ωB97M-V//ωB97X-D3(BJ) gives gaseous AlMe2(iPr-amd) (name: (N,N'-diisopropylacetamidinato)dimethylaluminium) (remark: not checked against measurements; the ion is at best metastable) an anion vertical detachment energy of 0.49 eV.
CCSD(T)//ωB97X-D3(BJ) gives gaseous Ni(NMe2)2 (name: bis(dimethylamido)nickel) (remark: not checked against measurements) an anion vertical detachment energy of 1.61 eV.
CCSD(T)//ωB97X-D3(BJ) gives gaseous Ni(PH3) (name: (phosphine)nickel) (remark: not checked against measurements) an anion vertical detachment energy (the anion is in loosely held pieces) of 1.32 eV.